Simulation summary

When V2IrTe6 in C2/m is calculated with HSEsol, the DOS within ~0.2 eV of E_F is 0.233 states/eV per atom, the spin polarisation of the electronic states near the Fermi level is 16.14 % and the largest single-site spin moment (m_max) is 2.189 μB.